Simulation summary

| formula | symmetry | theory | computed bandgap [eV] |
|---|---|---|---|
| monoclinic MgCdB$_4$ | Cm, #8 | r2SCAN+D4 | 0.0 |